Calculated properties

1. unsupported 8-cation-layer Hf0.5Zr0.5O2 (110) slab cleaved from the monoclinic P21/c phase, Hf and Zr in alternate planes, 2×1 cell, bare: r2SCAN+rVV10 (remark: not checked against measurements) ⟨q_Bader⟩ of cations in cation layer 1 (numbered from the higher-E_vac side) 2.59 e, ⟨q_Bader⟩ of cations in cation layer 2 (numbered from the higher-E_vac side) 2.64 e, ⟨q_Bader⟩ of cations in cation layer 3 (numbered from the higher-E_vac side) 2.66 e, ⟨q_Bader⟩ of cations in cation layer 4 (numbered from the higher-E_vac side) 2.66 e, ⟨q_Bader⟩ of cations in cation layer 5 (numbered from the higher-E_vac side) 2.66 e, ⟨q_Bader⟩ of cations in cation layer 6 (numbered from the higher-E_vac side) 2.66 e
2. gaseous (cyclopentadienyl)tris(dimethylamido)hafnium (HfCp(NMe2)3), Hf atom (bonded to 3 N and 5 C), isolated molecule: HSE06 ΔSCF on r2SCAN+rVV10 geometries (remark: its lab check passed, but lacked some of these elements; its calibration, in a metal, may not carry over; less sure for a transition metal in a compound) Hf 4f7/2 photoelectron peak position on a vacuum-referenced binding-energy scale calibrated with one experimental line 20.39 eV
3. gas-phase reaction SiCl3(CH2CH2CH3) + cyclo[CH2SiH2CH2SiH2] → SiCl2(CH2CH2CH3)(CH2SiH2CH2SiH2Cl), second reactant: a molecular model of a carbosilane ring of two Si; surface modeled: a low-k organosilicate: transition-state theory with Eckart tunneling on ωB97M-V//ωB97X-D3(BJ) (remark: not checked against measurements) log10 of the bimolecular rate constant in cm³/(molecule·s) at 100 °C (high-pressure limit) -40.6, log10 of the bimolecular rate constant in cm³/(molecule·s) at 200 °C (high-pressure limit) -35.4, log10 of the bimolecular rate constant in cm³/(molecule·s) at 300 °C (high-pressure limit) -32.0, log10 of the bimolecular rate constant in cm³/(molecule·s) at 400 °C (high-pressure limit) -29.6
4. amorphous oxide of In and Zn in the atomic ratio 5:1, metal atom (of those within 4 Å) whose 1s level changes most at interstitial H (charge +1): r2SCAN ΔSCF (remark: not checked against measurements; a learned potential made the glass) 1-standard-deviation spread of the In 3d XPS chemical shift over the 5 sites at which that atom is indium 0.07 eV
5. a-InGaZnO (In:Ga:Zn = 5:1:3), 17 O atoms (those within 4 Å of the defect) at an O vacancy holding one H (charge -1; as H on metal; the missing O was bonded to 2 In, 1 Ga and 1 Zn; nearest metals In at 1.8 Å, In at 1.9 Å, In at 2.7 Å, In at 3.3 Å and Ga at 3.6 Å): r2SCAN (remark: not checked against measurements; a learned potential made the glass; it may ionize in a larger cell; metals trap two of the electrons, and in HSE06 such forms are almost never as stable as charge +1; without the cell's charged background, about 0.2 eV higher per unit of positive charge) average O 1s XPS binding-energy shift (initial-state approximation, referenced to the same atoms without the defect) -0.11 eV
6. SiOCH model surface of methylated a-SiO2 (2.8 Si-CH3/nm², 1.4 OH/nm²), TiBr4 adsorbed, 1.45 nm² cell: HSE06-D3(BJ)//r2SCAN+rVV10 (remark: not checked against measurements; one patch of a glass that a learned potential made; the slab may have a lower form) adsorption energy for molecular (undissociated) adsorption, negative if favourable -0.76 eV
7. reactant complex of the gas-phase abstraction WH2Cp2 + CH3 → WHCp2 + CH4, doublet: PW6B95-D3(BJ)//ωB97X-D3(BJ) (remark: not checked against measurements; strong spin-orbit coupling is left out) enthalpy change from the free reactants at 298 K -5.7 kJ/mol
8. one N atom replacing one O atom in a-In2O3, at an O site originally bonded to In at 2.17 Å, In at 2.18 Å, In at 2.29 Å, In at 2.37 Å: HSE06 (remark: a learned potential made the glass; not checked against measurements, and a related check on crystals missed; a single hole may be bound too weakly; one site in one model) charge-state transition level (+1/0) under the CBM -0.26 eV, charge-state transition level (0/−1) under the CBM -0.15 eV, charge-state transition level (+1/0) referenced to the VBM 2.25 eV, charge-state transition level (0/−1) referenced to the VBM 2.13 eV
9. Sn–O bond cleavage in Sn(OH)3-OSn(OH)3 (a cluster model of SnO2) by HF in aqueous solution, 4 further explicit waters, etchant at 1 mol/L, an alternative to the lowest path found, a path on which the metal first binds the new group: r2SCAN-D4/SMD//B3LYP-D4 (remark: this method missed its lab check; the metal has fewer neighbors than in many solids, so may react far more easily than its film; the metal may hold too few waters; ωB97M-V's barriers on metals are below measured ones; forms with a further bridge, which can be much lower, were left out) maximum Gibbs energy rise from the reactants or any minimum to a later transition state at 25 °C 60.9 kJ/mol
10. OH⁻ + RuF fragmentation channel in DEA to gaseous RuF(OH): ωB97M-V//ωB97X-D3(BJ) (remark: not checked against measurements) thermodynamic threshold energy at 0 K 2.23 eV
11. gaseous Ta(SiH3)F4⁻, doublet, anion of: tetrafluoro(silyl)tantalum: ωB97X-D3(BJ) largest ∠F–Ta–Si 107 °
12. electron-induced heterolytic cleavage of an isolated GeH2Br molecule into Br⁻ and the ion–neutral complex GeH2⁺: r2SCAN-D4//ωB97X-D3(BJ) (remark: not checked against measurements) thermodynamic threshold energy at 0 K 8.31 eV
13. monoclinic HfO2 in P21/c, no. 14, hafnium vacancy (VHf), net spin 1 μB at charge -1 and 0 μB at charge -2, in a metastable form at charge -1: DD-r2SCAN (remark: one charge is never the lowest (negative U)) generalized coordinate change ΔQ, charge states -1/-2 4.27 amu^½ Å, largest atom displacement on changing charge state, -1/-2 0.34 Å
14. CaF2 in Fm-3m, no. 225, phosphorus dopant on a calcium site (PCa): r2SCAN (remark: this charge state isn't settled) net atomic charge of P from Bader analysis, defect charge state +3 4.04 e, net atomic charge of P from Bader analysis, defect charge state +1 2.32 e, net atomic charge of P from Bader analysis, defect charge state 0 1.59 e, net atomic charge of P from Bader analysis, defect charge state -1 0.69 e, net atomic charge of P from Bader analysis, defect charge state -2 0.07 e, net atomic charge of P from Bader analysis, defect charge state -3 -0.69 e
15. the gas-phase protolysis HfCl4 + HI → HfCl3I + HCl: transition-state theory with Eckart tunneling on PW6B95-D3(BJ)//ωB97X-D3(BJ) (remark: the same calculation in ωB97M-V missed its lab check on rates) log10 of the bimolecular rate constant in cm³/(molecule·s) at 100 °C (high-pressure limit) -17.8, log10 of the bimolecular rate constant in cm³/(molecule·s) at 200 °C (high-pressure limit) -16.7, log10 of the bimolecular rate constant in cm³/(molecule·s) at 300 °C (high-pressure limit) -15.9, log10 of the bimolecular rate constant in cm³/(molecule·s) at 400 °C (high-pressure limit) -15.4
16. Mo(CH3NCH2)(ads) on Mo3Si(110) with Si termination: r2SCAN+rVV10//rev-vdW-DF2 (remark: the same calculation in rev-vdW-DF2 missed its lab check) energy of formation from Mo(s), CH4(g), NH3(g) and H2(g) 2.50 eV
17. Ge(100)-(2×1), with one SH and one H on each dimer, and every SH on the same side of the row, recoil ejection of Ge(SH) from the surface, kick along the outward normal to the group Ge(SH) as a whole, which has 3 Ge-Ge bonds to the surface and whose Ge lies 2.38 Å below the highest atom, 1.28 nm² cell at 0 K: r2SCAN (remark: Bader's method divides the host's own bonds unreliably) net atomic charge from Bader analysis of the Ge atom about to be kicked 0.35 e, avg. Bader charge (bonded Ge neighbors, pre-kick) 0.08 e
18. the reaction RuCl2(CO)3* → RuCl2(CO)2* + CO* on Ru(0001): r2SCAN+rVV10//rev-vdW-DF2 (remark: the same calculation in rev-vdW-DF2 missed its lab check; it probably has a faster way to split; further bonds break past the saddle) energy barrier for the surface reaction from the adsorbed initial state 0.15 eV, saddle-point energy with respect to the gaseous reactant -5.22 eV
19. an N dangling bond (backed by three Ga) near the interface of Si3N4 on the polar faces of GaN, 1.0 Å into the GaN from interface 2, the N face, (000-1), of GaN against Si3N4: HSE06 (remark: one site in one model; the defect moves or rebonds away from this site) net spin moment of the cell at charge -1 0.00 Bohr magnetons, nearest-neighbor distance of the N atom, to Si, charge state -1 1.862 Å, IAO partial charge on N (charge state -1) -0.89 e
20. B4C in Cm, no. 8, phosphorus dopant on a carbon site (PC), on the 2a site with 6 B neighbours at a mean 1.74 Å, in the growth that favours it most, with chemical potentials relative to the elements of -1.33 eV for P and 0 eV for C: r2SCAN with HSE06 band edges (remark: not checked against measurements) energy of formation for net charge +1 with the electron chemical potential at the VBM 0.67 eV, energy of formation for net charge 0 with the electron chemical potential at the VBM 3.90 eV, energy of formation for net charge -1 with the electron chemical potential at the VBM 6.80 eV, energy of formation for net charge -2 with the electron chemical potential at the VBM 10.92 eV, ΔHf (EF = E_VBM + Eg/2) 2.57 eV
21. Cd–O bond in gas-phase CdO: B2GP-PLYP-D3(BJ)//ωB97X-D3(BJ) (remark: not checked against measurements; the neutral has a lower form) dissociation energy at 0 K 0.63 eV
22. amorphous In-Ga-Zn oxide (In:Ga:Zn = 1:1:4), Zn atom (bonded to 4 O; 3.03 Å from the defect) (the lower in coupling of 2 such) at interstitial H (charge -1; as H on metal; nearest metals Ga at 1.6 Å, Zn at 2.6 Å, Zn at 2.9 Å, Zn at 3.0 Å and Zn at 3.0 Å): LAK on r2SCAN geometries (remark: such values missed their lab check; a learned potential made the glass; usually not the lowest form at this charge) ⁶⁷Zn quadrupole coupling constant (C_Q) -18.6 MHz
23. Cu(111) (clean surface), inhibitor layer of acetone (bound by acetone → C3H5O* + ½ H2), 1.48 nm² cell, 0.7 molecules per nm²: r2SCAN+rVV10 work function Φ 4.44 eV
24. the gas-phase ion-pair formation e⁻ + RuH2(CO) → RuH2⁻ + CO⁺ + e⁻: B2GP-PLYP-D3(BJ)//ωB97X-D3(BJ) (remark: not checked against measurements) thermodynamic threshold energy at 0 K 15.77 eV
25. gaseous hfac, name: the neutral radical of the hexafluoroacetylacetonato ligand: ωB97X-D3(BJ) zero-point energy 1.749 eV
26. amorphous InGaZnO4 quenched at 270 K/ps, In atom (bonded to 6 O; 3.59 Å from the defect) at interstitial H (charge -1; as H on metal; nearest metals Ga at 1.6 Å, Ga at 2.3 Å, In at 2.5 Å, Ga at 3.0 Å and Ga at 3.2 Å): r2SCAN (remark: such values missed their lab check, which had only other elements; a learned potential made the glass; usually not the lowest form at this charge) ¹¹⁵In NQCC (C_Q) -42 MHz, quadrupole asymmetry parameter η 0.56
27. the Σ13 (320)[001] symmetric tilt grain boundary in CsCl-type IrAl: LAK + Landauer transport (remark: the same calculation in r2SCAN missed its lab check on pure metals' clean boundaries; may not be converged) area-normalized resistance 9.12 fΩ m², mean electron reflectivity 72.0 %, conductance per area from the Landauer formula 0.07899 ×10¹⁵ S/m²
28. a-InGaZnO (In:Ga:Zn = 4:2:3), O atom (bonded to 2 In and 2 Ga; to 2 In and 1 Ga without the defect; 3.70 Å from the defect) at an O vacancy (charge +2; the missing O was bonded to 1 In, 1 Ga and 1 Zn; nearest metals Zn at 2.0 Å, Ga at 2.5 Å, In at 2.5 Å, Zn at 3.2 Å and Ga at 3.6 Å): HSE06 on r2SCAN geometries (remark: such values missed their lab check; a learned potential made the glass) C_Q(¹⁷O) 2.46 MHz
29. amorphous oxide of In and Ga in the atomic ratio 1:2, Ga atom (bonded to 4 O at 1.81 to 1.90 Å) (the higher in coupling of 2 such), defect-free, quenched sample 1: r2SCAN with semicore states (remark: such values missed their lab check; a learned potential made the glass) nuclear quadrupole coupling constant C_Q of ⁷¹Ga 17.7 MHz
30. a-InGaZnO (In:Ga:Zn = 1:4:1), O atom (bonded to 3 Ga; 2.98 Å from the defect) at an O vacancy (charge +2; the missing O was bonded to 3 Ga; nearest metals Ga at 1.8 Å, Ga at 2.1 Å, Ga at 2.3 Å, In at 2.8 Å and Ga at 3.3 Å): r2SCAN (remark: not checked against measurements; a learned potential made the glass; includes a lasting rearrangement of the glass; without the cell's charged background, about 0.2 eV higher per unit of positive charge; with the core hole its sign may differ) initial-state O 1s core-level shift (CLS) from the mean O binding energy in the defect-free film 0.72 eV, ΔEB(O 1s, initial state) with respect to the same site in the defect-free cell 0.56 eV
31. amorphous Al2O3 with 7.2 OH/nm², reaction MoO2Br2 → MoO2Br* + Br* at a full inhibitor layer of acetylacetone (enol) (bound by Hacac + OH* → C5H7O2* + H2O; 3.6 per nm²), less one molecule per cell,, 1.11 nm² cell: HSE06-D3(BJ)//r2SCAN+rVV10 (remark: not checked against measurements; a product has no bond to the surface, and might desorb; one patch of a glass that a learned potential made; the slab has a lower form) ΔE_rxn (separated reactants → adsorbed products) -1.37 eV
32. w-ZnO with 4.17% Si and 4.17% compensating vacancies on the cation sublattice, stress-free, one quasi-random Zn44Si2O48 cell: HSE06 (remark: not checked against measurements) longitudinal bulk acoustic wave velocity along the c axis, open circuit 6.21 km/s